{"formula": "Y2RuO6", "sg": "P212121", "xc": "r²SCAN", "density [g/cm³]": 5.47, "energy above competing phases [meV/atom]": 62, "cohesive energy [eV/atom]": 6.08}
{"formula": "ScCoNiSn", "sg": "F-43m", "xc": "PBEsol", "density [g/cm³]": 8.05, "energy above competing phases [meV/atom]": 38, "states at Fermi level [per eV per atom]": 0.75}